We ran AM05 on an ordered Mg₀.₅Zn₀.₅O(112̄0) slab (R3m) (6.4 Å film) and found that its EA is 3.1 eV.